Simulation summary

Q: What does rMS-RPBEl give for the (010) surface of CaIr2B2 (space group Fddd) (9.2 Å film)?
A: The density of states N(E) averaged over approximately E_F ± 0.2 eV is 0.398 states/eV per atom.

Q: What does DFT-PBEsol give for the (100) surface of BaMg2PtAu (space group I4mm) (6.6 Å film)?
A: The surface energy per unit area is 0.88 J m⁻².

Task: estimate the PET-MAD-S 1.6 (machine-learned potential) result for a neutral nitrogen vacancy defect (site 3 of 6) in Ga₂AlN₃ (space group Pm) (24-atom supercell, elemental reference states).
Answer: ΔE_f 3.37 eV

Q: What does r2SCAN+D3(BJ) give for a neutral Nb interstitial in NbWV2S8 (space group Pmm2) (24-atom cell) (remark: doubtful)?
A: The density of states N(E) averaged over approximately E_F ± 0.4 eV is 0.282 states/eV per atom, the spin polarisation near the Fermi level is -6.85 %, the total spin magnetic moment of the cell is 0.371 μ_B and the largest local magnetic moment (spin contribution) is 0.791 μ_B.

Task: estimate the DFT-HSE06 result for neutral hydrogen at an interstitial site in Cs₂ThBr₅I (space group I4mm) (supercell size: 36 atoms).
Answer: calculated widest DOS gap near the Fermi level E_F 4.212 eV, calculated occupied-unoccupied gap 4.212 eV and total spin magnetic moment of the cell 1 μ_B

Task: estimate the DFT-HSE06 result for the (110) surface of Mg3Gd (space group Fm-3m) (7.7 Å film) (remark: not the ground state).
Answer: spin polarisation near the Fermi level 9.44 % and largest local magnetic moment (spin contribution) 7.484 μ_B

Q: What does r2SCAN+D3(BJ)-ATM give for a neutral barium vacancy defect in barium cuprate (BaCuO₂) (space group P3₁21) (36-atom supercell, elemental reference states) (remark: doubtful: it includes the strain energy of another functional's geometry)?
A: The ΔE_f is 6.33 eV.

Task: estimate the BEEF-vdW result for a germanium atom occupying a gallium lattice site (12-fold site) in ZrIrGa₅ (space group P4/mmm) (site fraction 1/20).
Answer: density of states N(E) averaged over approximately E_F ± 0.4 eV 0.410 states/eV per atom

Q: What does DFT-r2SCAN give for Co₂Ni₃ (space group I4/mmm)?
A: The magnetization M is 1.14 μB/atom.

Task: estimate the r2SCAN+rVV10 result for a neutral Cl vacancy (site 1 of 3) in TlMo2O2Cl7 (space group Pmmn) (24-atom cell).
Answer: total spin magnetic moment of the cell 3 μ_B and largest local magnetic moment (spin contribution) 0.825 μ_B

Q: What does DFT-PBEsol give for neutral hydrogen at an interstitial site in IrCo₆Ni (space group P6̄m2) (24-atom supercell, elemental reference states)?
A: The ΔE_f is -0.06 eV.

Q: What does PET-MAD-S 1.6 (machine-learned potential) give for Ag₂HgSiSe₄ (space group Pmn2₁)?
A: The E_f is -0.32 eV/atom.

Q: What does HISS give for a (001)-oriented surface of distrontium silicate (Sr₂SiO₄) (space group Fddd) (slab thickness = 6.4 Å)?
A: The E_vac − E_CBM is 1.89 eV.

Q: What does DFT-PBEsol give for a lutetium atom occupying a tin lattice site in rhombohedral cadmium metastannate (site fraction 1/8)?
A: The unit-cell edge length a is 5.509 Å, the lattice parameter c is 14.89 Å, the mean dopant–neighbour distance over the 6 closest atoms is 2.199 Å and the relative change in volume per atom is 0.581 %.

Task: estimate the optB86b-vdW result for the Co₂ZnGe(110) surface (space group P4/mmm) (slab thickness = 6.0 Å).
Answer: density of states N(E) averaged over approximately E_F ± 0.2 eV 0.990 states/eV per atom

Q: What does DFT-PBEsol give for CuGe₂As₃ (space group Cc)?
A: The atomic volume is 21.8 Å3/atom.

Task: estimate the DFT-HSE06 result for a neutral nickel vacancy defect (next to 3 Ag and 8 In) in PdNi₂Ag₃In₉ (space group P3m1) (supercell size: 45 atoms).
Answer: density of states N(E) averaged over approximately E_F ± 0.4 eV 0.250 states/eV per atom

Task: estimate the PET-OMat-S (machine-learned potential) result for Ta₄Pt₅Zn (space group P4/mmm).
Answer: C44 123.2 GPa, ν (Hill average) 0.290, longitudinal sound velocity v_l (polycrystalline) 4.427 km/s, transverse wave speed c_T in a polycrystalline solid 2.407 km/s and θ_D from elastic constants 316.8 K

Task: estimate the rev-vdW-DF2 result for a (10-11) film of W3Te4 (about 14 Å thick, with Se for the outermost Te).
Answer: electron work function 4.92 eV

Q: What does DFT-r2SCAN give for WTa₂Ru₅ (space group Fmm2)?
A: The E_f is -0.14 eV/atom.

Q: What does DFT-PBEsol give for Fe₃Pd₅ (space group P4/mmm) (remark: without LO-TO splitting)?
A: The highest phonon wavenumber at q = 0 (without LO–TO splitting) is 264 cm^-1.

Task: estimate the DFT-PBEsol result for GdAgIn (space group P6̄2m).
Answer: calculated bandgap 0.00 eV

Task: estimate the DFT (LDA) result for the VMoMnFeAl(112̄0) surface (space group R3m) (slab thickness = 6.1 Å) (remark: doubtful: it includes the strain energy of another functional's geometry).
Answer: surface energy per unit area 3.12 J m⁻²

Q: What does DFT-r2SCAN give for a neutral molybdenum vacancy defect in WMoRu₄Ir₂ (space group Amm2) (supercell size: 32 atoms)?
A: The density of states N(E) averaged over approximately E_F ± 0.4 eV is 0.800 states/eV per atom.